First-principles data

Compound	Space group	Theory	Result
CsRbTe5	Cm	r2SCAN+rVV10	shortest Te–Te bond length 2.79 angstrom; closest Rb–Te contact distance 3.77 angstrom; closest Cs–Te contact distance 3.79 angstrom
In$_4$B$_6$O$_{15}$	R3	DFT (r2SCAN)	closest B–O contact distance 1.36 angstrom; closest In–O contact distance 2.08 angstrom